When La₂RhCuZn₄ [Amm2] is calculated with r2SCAN, the bulk resistivity times mean free path along the axis where the product is largest is 27.7 ×10⁻¹⁶ Ω m².
When Co2Pd3 [R-3m] is calculated with r2SCAN, the occupation n_3d per Co atom is 7.7, the occupied Co 3d band centre relative to EF is -2.83 eV, the occupation n_4d per Pd atom is 9.3 and the occupied Pd 4d band centre relative to EF is -2.87 eV.
We ran r2SCAN on Cu₆InAl₆ [Immm] and found that its shear modulus G is 37.4 GPa, its Young's modulus is 101 GPa, its Poisson ratio (ν) is 0.35, its density is 5.90 g/cm3, its bulk modulus under hydrostatic loading is 114 GPa and its universal anisotropy is 0.26.
We ran r²SCAN+rVV10 on Tl₃LaTb₂Te₆ [C2/m] and found that its nearest-neighbour bond length d(Tb–Te) is 3.10 Å, its nearest-neighbour bond length d(La–Te) is 3.20 Å and its nearest-neighbour bond length d(Tl–Te) is 3.39 Å.
We ran r2SCAN on Nb₂Pd₉In [P4/mmm] and found that its mean atomic volume is 15.5 Å³ per atom.
We ran r2SCAN on Rh₂Cm₂O₇ [Fd3̄m] and found that its avg. Bader vol. (Rh) is 11.4 Å3, its average Bader volume of Cm is 16.1 Å3 and its avg. Bader vol. (O) is 11.6 Å3.
When Rh₂IrAl [I4/mmm] is calculated with HSE06, the computed E_gap is 0.00 eV.
We ran r²SCAN+rVV10 on ThHSI [R3m] and found that its occupation n_6d per Th atom is 2.4, its occupation n_5f per Th atom is 0.6, its occupied Th 5f band centre relative to the VBM is -0.94 eV, its occupation n_1s per H atom is 1.1, its occupied H 1s band centre relative to the VBM is -2.42 eV and its occupation n_3p per S atom is 4.6.
When LaNb2N3 [Immm] is calculated with r2SCAN, the computed E_gap is 0.00 eV.
When Y₄Rh₉Ge₅ [R3̄m] is calculated with r2SCAN, the nearest-neighbour bond length d(Rh–Ge) is 2.46 Å, the nearest-neighbour bond length d(Y–Rh) is 3.07 Å and the nearest-neighbour bond length d(Y–Ge) is 3.20 Å.
We ran r2SCAN on SrCu₂Au₄ [I4/mmm] and found that its computed electronic band gap Eg with SOC included is 0.00 eV.
We ran HSE06 on Li₃DySe₃ [R3̄] (remark: 4f levels left out) and found that its computed direct gap Eg^dir is 3.81 eV.
When Sr2PtAg3Sn4 [P-4m2] is calculated with r2SCAN, the heat of formation is -0.46 eV atom⁻¹.
We ran r²SCAN+rVV10 on C₅H₇BrO₂Pd [P1̄] and found that its electron density-of-states effective mass is 5.8 m₀, its conduction-band effective DOS at 300 K is 3.5e+20 per cm³, its ΔE to next CB is 0.11 eV, its effective mass of holes is 3.3 m₀, its DOS effective mass m*_DOS (holes) is 4.6 m₀ and its effective density of states for holes at T = 300 K is 2.5e+20 per cm³.
When C10H18N4O3 [Cmcm] is calculated with HSE06, the computed direct gap Eg^dir is 3.88 eV and the computed electronic band gap Eg with SOC included is 3.86 eV.
When MnFe₂Sn₃ [Cmmm] is calculated with r2SCAN, the Fe–Fe nearest-neighbor distance is 2.66 Å, the nearest-neighbour bond length d(Mn–Sn) is 2.66 Å and the nearest-neighbour bond length d(Fe–Sn) is 2.68 Å.